Calculated properties

According to DFT (r2SCAN), wurtzite GaN alloyed with Zn and Ta at 16.7% and 8.33% of the cation sites, respectively (relaxed lattice parameters and positions (zero stress), one Ga36Zn8Ta4N48 SQS, no configurational averaging) (remark: not checked against measurements) has a lattice constant a of 3.222 Å and a lattice constant c of 5.216 Å.
According to RPBE//rev-vdW-DF2, the reaction C2* → 2 C* on Ni-terminated δ-Ni2Si(100) (axes b < a < c) (remark: not checked against measurements) has a reaction energy (each species adsorbed separately) of 1.25 eV.
According to DFT (r2SCAN), a free-standing 0.82 nm diameter [100] nanowire of RhAl (Pm-3m) (12 atoms per repeat, as Al6Rh6) (remark: not checked against measurements) has an excess energy over the bulk crystal (0 K) of 0.953 eV/atom and an excess energy per nominal surface area (0 K) of 2.38 J/m².
At the ωB97M-V//ωB97X-D3(BJ) level, the reactant complex for gas-phase abstraction from MoF6 by SiCl3 to give MoF5 and SiCl3F (total electron spin 1/2) (remark: not checked against measurements) shows an enthalpy at 298 K relative to the separated reactants of -5.9 kJ/mol.
According to DD-PBE0 on HSE06 geometries, a pair made of Al replacing Si and interstitial H (Al_Si–H_i) in α-quartz silica (P3221) (charge -1, spin 1/2, about C1 symmetry, nucleus: O with 1 Si at 1.57 Å and 1 Al at 1.73 Å, 2.42 Å from the atom with the most spin) (remark: this charge is never the stable one) has an isotropic ¹⁷O hyperfine coupling a of -12.0 MHz, an axial ¹⁷O hyperfine coupling b (A∥ = a + 2b) of -5.41 MHz, a quadrupole coupling eQVzz/h of ¹⁷O of -3.77 MHz and a net spin on the atom (in its Voronoi cell) of 0.027 electrons.
According to DFT (r2SCAN), interstitial O (O_i) in orthorhombic Al6Re (Cmcm) (remark: not checked against measurements) has a formation energy relative to that of O's most stable site (extreme Al-rich limit, where a native defect costs no energy) of 0.00 eV, a formation energy relative to that of O's most stable site (extreme Re-rich limit, where a native defect costs no energy) of 0.00 eV and a formation energy relative to that of O's most stable site (chemical potentials midway between their two extremes) of 0.00 eV.
According to r2SCAN on a learned potential's geometries, an extra F atom in amorphous TiN (mean over cells) (remark: a learned potential made the glass) has a mean hop length along the easiest endless path of 1.7 Å.
At the r2SCAN with HSE06 band edges level, Sb replacing Zr (Sb_Zr) in tetragonal zirconia (at the chemical-potential limit giving the lowest formation energy, Δμ(Sb) = -0.57 eV, Δμ(Zr) = -7.24 eV (elemental references)) (remark: not checked against measurements) shows a formation energy with Fermi level at valence band top (charge +1) of -2.50 eV, a formation energy with Fermi level at valence band top (charge 0) of 1.51 eV, a formation energy with Fermi level at valence band top (charge -1) of 4.67 eV and a formation energy with Fermi level in mid gap of 0.35 eV.